Calculated properties

Compound, System, Theory, Remark, Ru 3d5/2 core-level binding energy relative to EF (calibrated against one experimental peak) [eV], Ru 3d5/2 core-level shift with respect to the substrate line [eV], "Ru 3d5/2 XPS shift due to initial-state effects, measured from the substrate's own peak [eV]", ΔBE_final(Ru 3d5/2) vs. substrate peak [eV]
"Ru(0001)-p(2×2)-O (θ = 1/4, hcp sites)", "surface Ru atom (bonded to 9 Ru, and to Si of the adsorbate; 1.2 Å below the adsorbate-free surface's top heavy atom) beside reacted SiCl4 (split into Cl2Si (on O and Ru) and 2 × Cl (on Ru)), at a coverage of 0.99/nm²", r2SCAN ΔSCF on r2SCAN+rVV10 geometries, "its lab check passed, but had no case like this; other products may be lower", 279.70, -0.30, -0.39, 0.09